[r2SCAN] TiZn in P4/mmm: interband ε_2 at 0.5 eV = 19, interband ε_2 at 0.75 eV = 19, interband ε_2 at 1 eV = 24, interband ε_2 at 1.25 eV = 24, interband ε_2 at 1.5 eV = 23, interband ε_2 at 2 eV = 18
[r2SCAN] BaYb₆Si₇O₂₄ in P2₁/m: net magnetization = 0.047 T
[r2SCAN+rVV10] C12H16Te2 in P21: Te 5p electron count per atom (filled states) = 3.8, VBM-referenced center of mass of the occupied Te 5p partial DOS = -2.50 eV
[r2SCAN] YPd₆Cu₅ in Cmmm: bare Drude plasma energy = 4.35 eV, minimum unscreened ħω_p over polarizations = 4.23 eV, plasmonic quality factor −ε_1/ε_2 at 633 nm = 0.02, fraction of incident sunlight absorbed by an opaque specimen = 40 %, visible light transmission (VLT) through a 10 nm film = 23 %, spectral width of the hyperbolic regime = 0.00 eV
[r2SCAN] Zr2ZnGa2 in C2/m: electronic density of states at the Fermi level N(E_F) = 0.65 per eV per atom
[r2SCAN] Th₆TcIn₂ in P-62m: worst-axis resistivity scaling figure of merit ρ_0 × λ = 28.4 ×10⁻¹⁶ Ω m²
[r2SCAN+rVV10] Rb3KU2Se6 in C2/m: maximum sphere-projected spin moment = 1.97 μ_B
[r2SCAN] Y₃Al₂Ge₄ in P-1: mean atomic volume = 20.8 Å^3/atom